First-principles data

Task: estimate the HSE06 result for a Sb dopant on a Si site in β-Si3N4 (remark: the host's gap may be too narrow; this method missed its lab check).
Answer: (+/−) charge transition level above the VBM 2.91 eV, (+/−) charge transition level below the CBM 2.86 eV, (−/3−) charge transition level above the VBM 5.06 eV and (−/3−) charge transition level below the CBM 0.71 eV

Task: estimate the HSE06 result for Tc on Ga's site in wurtzite GaN (P63mc) (net spin 1 μB at charge +1 and 0 μB at charge 0).
Answer: (+/0) charge transition level above the VBM 2.37 eV and (+/0) charge transition level below the CBM 0.85 eV

Task: estimate the HSE06 result for a Re dopant on a Zn site in ZnInGaO4 (R3m) (remark: spin-orbit coupling matters here, and is left out; less sure for a partly filled d or f shell; the host's gap may be too narrow).
Answer: (4+/3+) charge transition level above the VBM 0.96 eV, (4+/3+) charge transition level below the CBM 2.08 eV, (3+/2+) charge transition level above the VBM 2.49 eV and (3+/2+) charge transition level below the CBM 0.54 eV

Q: What does r2SCAN with HSE06 band edges give for a Sn dopant on a Pb site in orthorhombic PbZrO3 (4g Wyckoff position, first coordination shell of 4 oxygen atoms at an average distance of 2.50 Å) (remark: the host's gap is unsure; the carriers probably lie mostly on the host's atoms)?
A: The (2+/0) charge transition level above the VBM is 1.39 eV and the (2+/0) charge transition level below the CBM is 2.47 eV.

Task: estimate the G0W0@r2SCAN + r2SCAN relaxation energies result for Ru on Ta's site in B-Ta2O5 (C2/c) (remark: less sure for a partly filled d or f shell; the host's gap is unsure; not converged with the cell's size; not checked against measurements).
Answer: (2−/3−) charge transition level above the VBM 3.88 eV

Q: What does HSE06 give for a S dopant on an O site in monoclinic HfO2 (O site with Hf coordination number 3 and average bond distance 2.08 Å, supercell moment 1 μB for charge +3, 0 μB for charge +2) (remark: it has rearranged away from the named sites; one charge is never the lowest (negative U))?
A: The (3+/2+) charge transition level above the VBM is 0.89 eV and the (3+/2+) charge transition level below the CBM is 4.83 eV.

Q: What does r²SCAN give for N on O's site next to P on Si's site in α-quartz SiO2 (P3221) (in its lowest form at each charge) (remark: not checked against measurements)?
A: The (+/0) charge transition level above the VBM is 0.87 eV, the pressure coefficient of the energy separation from the VBM up to the (+1/0) level is 21 meV/GPa and the linear pressure coefficient of E_CBM − ε(+1/0) is 72 meV/GPa.

Q: What does DD-RSH-CAM give for a substitutional I atom in Si?
A: The (2+/+) charge transition level above the VBM is 0.34 eV, the (2+/+) charge transition level below the CBM is 0.75 eV, the (+/0) charge transition level above the VBM is 0.96 eV and the (+/0) charge transition level below the CBM is 0.12 eV.